Computed values

Crystal; Space group; Case; Theory; Calculated bandgap energy [eV]
rhombohedral IrRh₃Sr₂; #166; -; r2SCAN; 0.0
monoclinic Br₆K₂V; #12; -; HSE06; 1.8
orthorhombic Cu₆TiY; #25; -; r2SCAN; 0.0
rhombohedral AcBrFI; #160; two-dimensional (2D) nanosheet, 2 layers; rVV10; 3.3
hexagonal GeHf₃Si₂Ti₃; #189; -; HSE06; 0.0
monoclinic Ba₂MgSr₈ (110); #12; 18.2 Å film; HSE06; 0.0
monoclinic ordered LiBr₀.₅I₀.₅ (010); #8; 8.6 Å film; HSE06; 5.6
orthorhombic Co₂Cu₂Pt (110); #71; 6.3 Å film; HSE06; 0.0